First-principles data

formula; case; theory; remark; result
amorphous oxide of In and Ga in the atomic ratio 3:1; 54 In atoms, pristine structure from quench run 5; HSE06 on r²SCAN geometries; "such values missed their lab check, which had only other elements; a learned potential made the glass"; "mean size of the quadrupole coupling C_Q of ¹¹⁵In (over all) 205 MHz; mean size of the quadrupole coupling C_Q of ¹¹⁵In (over the 16 bonded to 5 O) 225 MHz; mean size of the quadrupole coupling C_Q of ¹¹⁵In (over the 34 bonded to 6 O) 196 MHz; mean size of the quadrupole coupling C_Q of ¹¹⁵In (over the 3 bonded to 7 O) 155 MHz"
amorphous InGaZnO4 (cooled at 3 K/ps); defect-free; LAK on r²SCAN geometries; "such values missed their lab check, which had only other elements; a learned potential made the glass"; "mean size of the quadrupole coupling C_Q of ¹¹⁵In (mean over 8 quenched samples) 204 MHz; mean size of the quadrupole coupling C_Q of ¹¹⁵In (lowest of 8 quenched samples) 179 MHz; mean size of the quadrupole coupling C_Q of ¹¹⁵In (highest of 8 quenched samples) 225 MHz; scatter (1σ) of the mean size of the quadrupole coupling C_Q of ¹¹⁵In (over 8 quenched samples) 14 MHz"
amorphous In-Ga oxide (In:Ga = 1:1); 36 In atoms, defect-free, quenched sample 8; r2SCAN; "such values missed their lab check, which had only other elements; a learned potential made the glass"; "mean size of the quadrupole coupling C_Q of ¹¹⁵In (over all) 228 MHz; mean size of the quadrupole coupling C_Q of ¹¹⁵In (over the 17 bonded to 5 O) 239 MHz; mean size of the quadrupole coupling C_Q of ¹¹⁵In (over the 18 bonded to 6 O) 222 MHz"
amorphous oxide of In and Ga in the atomic ratio 1:5; 12 In atoms, pristine structure from quench run 3; r2SCAN; "such values missed their lab check, which had only other elements; a learned potential made the glass"; "mean size of the quadrupole coupling C_Q of ¹¹⁵In (over all) 209 MHz; mean size of the quadrupole coupling C_Q of ¹¹⁵In (over the 5 bonded to 5 O) 212 MHz; mean size of the quadrupole coupling C_Q of ¹¹⁵In (over the 7 bonded to 6 O) 207 MHz"
amorphous indium gallium zinc oxide with an atomic ratio of In:Ga:Zn = 2:1:1; 36 In atoms, pristine structure from quench run 8; HSE06 on r²SCAN geometries; "such values missed their lab check, which had only other elements; a learned potential made the glass"; "mean size of the quadrupole coupling C_Q of ¹¹⁵In (over all) 193 MHz; mean size of the quadrupole coupling C_Q of ¹¹⁵In (over the 8 bonded to 5 O) 196 MHz; mean size of the quadrupole coupling C_Q of ¹¹⁵In (over the 25 bonded to 6 O) 189 MHz"